First-principles data

Within PET-OMAD-S (machine-learned potential), hcp Ag (remark: without LO-TO splitting) is found to have a highest phonon wavenumber at q = 0 (without LO–TO splitting) of 171 1/cm. Within DFT-PBEsol, Sr<sub>2</sub>RuNbO<sub>6</sub> in #87 (remark: without LO-TO splitting) is found to have a highest phonon wavenumber at q = 0 (without LO–TO splitting) of 813 1/cm. Within PET-MAD-S 1.6 (machine-learned potential), Zr2Ge2PI in P4mm (remark: without LO-TO splitting) is found to have a highest phonon wavenumber at q = 0 (without LO–TO splitting) of 263 1/cm. AgCu<sub>2</sub>Sb in #216 (at 6 GPa) was studied in DFT-r2SCAN (remark: without LO-TO splitting), where its highest phonon wavenumber at q = 0 (without LO–TO splitting) equals 140 1/cm. ordered Si<sub>0.5</sub>Ge<sub>0.3</sub>Sn<sub>0.2</sub> in #160 was studied in GFN1-xTB (tight binding) (remark: without LO-TO splitting), where its highest phonon wavenumber at q = 0 (without LO–TO splitting) equals 420 1/cm. Within PET-OMat-S (machine-learned potential), L10 PtZn (remark: without LO-TO splitting) is found to have a highest phonon wavenumber at q = 0 (without LO–TO splitting) of 189 1/cm. A 2D form of ordered Cd<sub>0.5</sub>Zn<sub>0.5</sub>Cl<sub>2</sub> was studied in MACE-MPA-0 (machine-learned potential) (remark: without LO-TO splitting), where its highest phonon wavenumber at q = 0 (without LO–TO splitting) equals 233 1/cm. Within PET-MAD-S 1.6 (machine-learned potential), Sb2S2Te in I4/mmm (remark: without LO-TO splitting) is found to have a highest phonon wavenumber at q = 0 (without LO–TO splitting) of 291 1/cm. ordered In<sub>0.5</sub>Al<sub>0.5</sub>Sb<sub>0.5</sub>As<sub>0.5</sub> in #160 (on the lattice of InGaSbAs) was studied in DFT-PBE (remark: without LO-TO splitting), where its highest phonon wavenumber at q = 0 (without LO–TO splitting) equals 291 1/cm. AuCl in #138 was studied in MACE-MPA-0+D3(BJ) (machine-learned potential) (remark: without LO-TO splitting), where its highest phonon wavenumber at q = 0 (without LO–TO splitting) equals 331 1/cm. Within PET-MAD-S 1.6 (machine-learned potential), Ag5CuSn2 in Pm (remark: without LO-TO splitting) is found to have a highest phonon wavenumber at q = 0 (without LO–TO splitting) of 162 1/cm. ordered HgSe<sub>0.5</sub>Te<sub>0.5</sub> in #115 was studied in DFT (LDA) (remark: without LO-TO splitting), where its highest phonon wavenumber at q = 0 (without LO–TO splitting) equals 159 1/cm.